Computed values

AlTe (space group Fm-3m), on the lattice of InTe by WC+SOC → DOS near E_F (about ±0.2 eV) 0.530 states/eV per atom, average band velocity magnitude at E_F 8.461 10⁵ m/s
PdCo2Pt5Ni2 (space group P2/m), +2% uniaxial strain along [100] by r2SCAN+rVV10 → DOS near E_F (about ±0.2 eV) 0.835 states/eV per atom, spin polarization ratio near the Fermi energy -50.98 %, largest local magnetic moment (spin contribution) 2.220 μB, strain-induced change in total energy 4.452 meV per atom, σ (uniaxial, tension positive) 5.197 GPa
CaNi2Al (space group P4/mmm) by WC → DOS near E_F (about ±0.2 eV) 0.573 states/eV per atom
Ti5Co4Al (space group P4/mmm, #123) by PBEsol+SOC (remark: doubtful) → DOS near E_F (about ±0.2 eV) 1.013 states/eV per atom
In4SnC2Se (space group P-6m2, #187) by rSCAN → DOS near E_F (about ±0.2 eV) 0.193 states/eV per atom
V3GaC (space group Cmcm), at 6 GPa by r2SCAN → DOS near E_F (about ±0.2 eV) 0.556 states/eV per atom
Mn3FeNi4 (space group P4/mmm, #123) by TASK → DOS near E_F (about ±0.2 eV) 0.481 states/eV per atom, spin polarization ratio near the Fermi energy -45.83 %, largest local magnetic moment (spin contribution) 3.862 μB
Fe4TiSi3 (space group P4/mmm, #123), biaxially strained by -2% in the (001) plane by PBEsol → DOS near E_F (about ±0.2 eV) 0.248 states/eV per atom, strain-induced change in total energy 14.79 meV per atom, direction-averaged in-plane stress σ_ip (positive for tension) -11.14 GPa
FeHgO (space group C2/m), spins alternating (010) planes by vdW-DF-C09 (remark: doubtful: the cells may differ in a second way, such as a distortion that only some of them made, so their differences needn't come from the stated change) → DOS near E_F (about ±0.2 eV) 0.895 states/eV per atom
SrIr4P3 (space group P4/mmm, #123) by optB86b-vdW → DOS near E_F (about ±0.2 eV) 0.365 states/eV per atom
W3CrB4 (space group Imm2, #44) by r2SCAN → DOS near E_F (about ±0.2 eV) 0.398 states/eV per atom
Hf2PdAs4 (space group P-4m2) by PBEsol → DOS near E_F (about ±0.2 eV) 0.333 states/eV per atom
Ni3AgCu2 (space group P3m1, #156) by LDA → DOS near E_F (about ±0.2 eV) 1.073 states/eV per atom, spin polarization ratio near the Fermi energy -50.40 %, largest local magnetic moment (spin contribution) 0.497 μB
Re3Se4Te2 (space group P3m1), at 3 GPa by r2SCAN+D3(BJ) → DOS near E_F (about ±0.2 eV) 0.844 states/eV per atom
CoNi4Pd3 (space group Cmmm, #65) by LDA → DOS near E_F (about ±0.2 eV) 1.309 states/eV per atom, spin polarization ratio near the Fermi energy -68.20 %, largest local magnetic moment (spin contribution) 1.888 μB
RbCuGaF6 (space group P312, #149) by rev-vdW-DF2 (remark: doubtful: the average over energy may be far from the value at the Fermi level itself, and can even change the other way) → DOS near E_F (about ±0.2 eV) 0.583 states/eV per atom